Calculated properties

With r²SCAN+SOC, we obtain for scandium substituting for zirconium (ScZr) (site 1 of 2) in Hf3Zr4TaN8 in R-3m (substituted fraction x = 1/8) a ΔE_sub of -0.9 eV. With BEEF-vdW, we obtain for cadmium substituting for aluminum (CdAl) (site 1 of 2) in RuNiCu2Al4 in Amm2 (substituted fraction x = 1/16) (remark: doubtful: it includes the strain energy of another functional's geometry) a ΔE_sub of 1.5 eV. With DFT (LDA), we obtain for Sn substituting for In (site 1 of 2) in In2AlAs3 in P63mc (1 in 16) (remark: doubtful: it includes the strain energy of another functional's geometry) a ΔE_sub of 0.7 eV. With DFT-PBEsol, we obtain for manganese substituting for cobalt (MnCo) in CoSn2 in I4/mcm (substituted fraction x = 1/8) a ΔE_sub of 0.4 eV. Calculations on silver substituting for magnesium (AgMg) in Mg2PdBi in P4/mmm (substituted fraction x = 1/16) with vdW-DF-cx (remark: doubtful: it includes the strain energy of another functional's geometry) yield a ΔE_sub of 0.7 eV. With PBEsol+D3(BJ), we obtain for iodine substituting for sulfur (IS) (site 3 of 8) in ordered Cd0.625Hg0.375S in P3m1 (substituted fraction x = 1/24) (remark: doubtful: it includes the strain energy of another functional's geometry) a ΔE_sub of 0.6 eV. With DFT-PBEsol, we obtain for niobium substituting for tantalum (NbTa) (site 2 of 2) in TaZn3 in P63/mmc (substituted fraction x = 1/12) a ΔE_sub of -0.4 eV. With DFT-HSE06, we obtain for lead substituting for silver (PbAg) in AgCuZnGeTe4 in I-4 (substituted fraction x = 1/4) a ΔE_sub of 1.2 eV. Calculations on lanthanum substituting for yttrium (LaY) (site 1 of 2) in Y6GaTe5 in C2/m (substituted fraction x = 1/18) with DFT-PBEsol yield a ΔE_sub of -0.2 eV. With DFT-r2SCAN, we obtain for zirconium substituting for hafnium (ZrHf) in ScHf2Pt9 in P4/mmm (substituted fraction x = 1/8) a ΔE_sub of 0.1 eV. With DFT-HSE06, we obtain for molybdenum substituting for phosphorus (MoP) in Cu3PSe4 in I-42m (substituted fraction x = 1/5) (remark: doubtful: it includes the strain energy of another functional's geometry) a ΔE_sub of 0.0 eV. Calculations on Pt substituting for Pd (4-fold site) in La2Pd3AgP4 in C222 (1 in 9) with DFT-PBEsol yield a ΔE_sub of 0.1 eV. Calculations on cobalt substituting for magnesium (CoMg) (4-fold site) in Mg9Si5 in P63/m (substituted fraction x = 1/18) with DFT-PBEsol yield a ΔE_sub of 0.6 eV. Calculations on Rb substituting for Ba in CsLi2BaBr5 in P4/mmm (1 in 4) with DFT-r2SCAN yield a ΔE_sub of 4.5 eV. Calculations on Zr substituting for Sc (site 2 of 3) in Sc3Se2 in Pnma (1 in 24) with DFT-HSE06 (remark: doubtful: it includes the strain energy of another functional's geometry) yield a ΔE_sub of 0.3 eV. Calculations on indium substituting for tin (InSn) (site 6 of 7) in Sn7Ge2Si5 in Imm2 (substituted fraction x = 1/14) with DFT-r2SCAN yield a ΔE_sub of 0.0 eV. With r²SCAN+SOC, we obtain for calcium substituting for strontium (CaSr) in SrPdSn3 in I4mm (substituted fraction x = 1/5) (remark: doubtful: it includes the strain energy of another functional's geometry) a ΔE_sub of 0.5 eV. With rVV10, we obtain for Zn substituting for Bi (site 2 of 2) in Ge2Bi2Te5 in R3m (1 in 8) a ΔE_sub of -0.1 eV. With PET-OMat-S (machine-learned potential), we obtain for molybdenum substituting for platinum (MoPt) in PtCu3 in Pm-3m (substituted fraction x = 1/8) a ΔE_sub of 2.3 eV. Calculations on cadmium substituting for zinc (CdZn) (next to 4 Te) in ordered Hg0.5Zn0.5S0.25Te0.75 in Cm (substituted fraction x = 1/8) with DFT-PBEsol yield a ΔE_sub of 0.2 eV. Calculations on Pd substituting for Rh in ScRhTe in F-43m (1 in 8) with rev-vdW-DF2 (remark: doubtful: it includes the strain energy of another functional's geometry) yield a ΔE_sub of 0.7 eV. Calculations on Ni substituting for Fe in Fe2AlB2 in Cmmm (1 in 10) with DFT-HSE06 (remark: doubtful) yield a ΔE_sub of -0.3 eV. Calculations on nickel substituting for copper (NiCu) in La3Cu2Al3 in P21/m (substituted fraction x = 1/8) with DFT-r2SCAN yield a ΔE_sub of -0.2 eV. Calculations on scandium substituting for magnesium (ScMg) (4-fold site) in Mg3Nb6O11 in P-3m1 (substituted fraction x = 1/6) with DFT-PBEsol yield a ΔE_sub of -1.0 eV.